Computed values

At the r2SCAN+rVV10 shifted to the HSE06 gap level, Cs2BaUSe4 (P2/m, #10) shows a n at 589 nm along the indicatrix axis 33° from the crystallographic c axis of 2.11, an index of refraction at 589 nm along a principal axis tilted 16° from a of 2.26 and a refractive index nb at 589 nm of 2.28.